Simulation summary

formula; system; method; displacement of Li from the lattice site [Å]
beta-carborundum; Li dopant on a Si site, charge state 0, 3 unpaired spins; DFT-r2SCAN; 0.01